First-principles data

[DFT-PBEsol] SnGe in No. 160, +1.6% biaxial strain in the (0001) plane, other dimensions held: mean distance to the nearest neighbour = 2.621 Å, shortest distance from Ge to its first shell of neighbours = 2.478 Å, longest distance from Ge to its first shell of neighbours = 2.681 Å
[SevenNet-0 (machine-learned potential)] Y2PtSnO6 in No. 148: lowest optical phonon at the zone centre (negative if imaginary) = -57.69 cm⁻¹
[PET-MAD-S 1.6 (machine-learned potential)] YGe2SbS5, 2D form: formation energy = -0.79 eV/atom
[DFT-PBEsol] Ru2GeSi in No. 123: resistivity times mean free path, ρλ (along c) = 17.88 10⁻¹⁶ Ω m², mean Fermi velocity = 8.484 10⁵ m/s
[BLYP] AlB2-type vanadium diboride in No. 191, -3% biaxial strain in the (0001) plane, other dimensions held: density of states within about 0.2 eV of the Fermi level = 0.460 states/eV per atom, mean Fermi velocity = 4.551 10⁵ m/s, energy relative to the unstrained cell = 35.55 meV/atom, mean in-plane stress, positive in tension = -24.93 GPa
[PET-MAD-S 1.6+D3(BJ) (machine-learned potential)] SnSi6C7 in No. 160, -1.5% uniaxial strain along [0001]: volume = 10.9 Å³/atom
[LAK] Pb3SnTi2O9 in P4mm: hole mass (harmonic mean over directions) = 0.632 m_e
[PET-OMat-S (machine-learned potential)] HfZr3O8 in No. 115, +3% biaxial strain in the (001) plane, other dimensions held: energy relative to the unstrained cell = 33.74 meV/atom, mean in-plane stress, positive in tension = 14.61 GPa